DFT results

* cubic scandium(III) oxide (Ia-3), Ag_i defect, μi = μi(pure element) for every species: HSE06 (remark: a lower state may be missing; not checked against measurements) formation energy with Fermi level in mid gap 4.58 eV, most stable charge with Fermi level in mid gap 1 e, formation energy with Fermi level at valence band top (charge +3) 0.08 eV, formation energy with Fermi level at valence band top (charge +2) 0.71 eV, formation energy with Fermi level at valence band top (charge +1) 1.72 eV
* ordered Ga0.25Al0.75P (P-43m), Cd_Al defect, ordered alloy, chemical potentials referenced to the elemental phases: r2SCAN with HSE06 band edges (remark: not checked against measurements) formation energy with Fermi level in mid gap 1.73 eV, most stable charge with Fermi level in mid gap -1 e
* aluminium antimonide, Nb_Al defect, μi = μi(pure element) for every species: r2SCAN+rVV10 with HSE06 band edges (remark: not checked against measurements) formation energy with Fermi level in mid gap 2.21 eV, most stable charge with Fermi level in mid gap 0.00 e
* ordered Mg0.125Zn0.875Se (F-43m), Ag_i defect, ordered alloy, chemical potentials referenced to the elemental phases: rev-vdW-DF2 with HSE06 band edges (remark: a lower state may be missing; not checked against measurements) formation energy with Fermi level in mid gap 1.52 eV, most stable charge with Fermi level in mid gap 1 e